First-principles data

BiSc3Te2 (space group R-3m), spin-orbit: if heavy / Ziman's formula (on r2SCAN's electron-phonon coupling, with PBEsol's spin-orbit correction) / temperature coefficient of the phonon-limited resistivity at 300 K (r2SCAN, with any spin-orbit correction) 0.362 % per K
Zr4AsTe5 (space group No. 12) / Ziman's formula (on r2SCAN's electron-phonon coupling, with PBEsol's spin-orbit correction) / temperature coefficient of the phonon-limited resistivity at 300 K (r2SCAN, with any spin-orbit correction) 0.345 % per K
TaNb5C4 (space group No. 12) / Ziman's formula (on r2SCAN's electron-phonon coupling, with PBEsol's spin-orbit correction) / temperature coefficient of the phonon-limited resistivity at 300 K (r2SCAN, with any spin-orbit correction) 0.424 % per K
Hf2GaC (space group No. 194) / Ziman's formula (on r2SCAN's electron-phonon coupling, with PBEsol's spin-orbit correction) / temperature coefficient of the phonon-limited resistivity at 300 K (r2SCAN, with any spin-orbit correction) 0.372 % per K